In the lab, Ga0.8Al0.2As (alloy, F-43m) shows a band gap of 1.76 eV (film, low temperature, -400 mV bias, photocurrent onset). With r2SCAN+rVV10, we obtain for ordered Ga0.8Al0.2As (R3m) (with the lattice vectors of Ga4AlP5) a calculated band gap E_g of 1.50 eV.
With LDA, we obtain for Ge2Sc2Te5 (P-3m1) a calculated minimum direct energy gap of 0.760 eV.
Calculations on Al3BN4 (P3m1) with GGA-PBEsol yield a calculated minimum direct energy gap of 4.236 eV.
With GGA-PBE, we obtain for TaNbP2 (P-6m2) a volume of 16.2 Å^3/atom.
With SevenNet-0+D3(BJ) (machine-learned potential), we obtain for CaCdZnTe3 (P3m1) a C11 of 46.29 GPa, a C12 of 30.38 GPa, a C13 of 30.45 GPa, a C33 of 56.98 GPa and a C44 of -0.58 GPa.
With GGA-PBEsol, we obtain for MnFeNi2 (Pmmm) (-0.75% biaxial strain in the (010) plane) a d_max from Fe to its first coordination shell of 2.480 angstrom and a perpendicular strain ε_⊥ along the (010) normal of 0.736 %.
Calculations on ZnCdSi2O6 (Cm) (under biaxial strain of -0.75% in the (010) plane) with PET-OMat-S (machine-learned potential) yield a volume of 9.8 Å^3/atom.
Calculations on WCoAl10 (R-3) with EAM (force field) yield a volume of 16.3 Å^3/atom.
Calculations on CoAl (Pm-3m) (with the lattice vectors of RuAl) with GGA-PBEsol yield an average distance from each atom to its closest neighbor of 2.577 angstrom and an average nearest-neighbor distance at the 8-coordinate Co site of 2.577 angstrom.
Calculations on Ruddlesden-Popper Sr2SnO4 (I4/mmm) (-0.8% biaxial strain in the (110) plane) with GGA-PBEsol yield a volume of 14.7 Å^3/atom.
In the lab, CdO (monteponite, Fm-3m) shows a formation enthalpy of -1.338 eV/atom. Calculations on wurtzite CdO (P63mc) with GGA-PBEsol yield a ΔH_f of -1.01 eV per atom.
Calculations on B2NP (C2/m) with rev-vdW-DF2 yield a m_e* of 0.24 m_0.